Simulation summary

| crystal | case | functional | remark | VBM depth below the mean vacuum level of the two faces [eV] |
|---|---|---|---|---|
| unsupported (110) nanosheet of 4 cation layers taken from the Pbcn polymorph of TiO$_{2}$ (isostructural with α-PbO$_{2}$) | indices for (a, b, c) = (4.5, 5.5, 4.9) Å, 2 H$_{2}$O(ads) per 35 Å² on each side | one-shot HSE06 on r²SCAN+rVV10 orbitals and geometries | not checked against measurements; sensitive to the arrangement of H; the k-mesh can miss a band edge | 8.64 |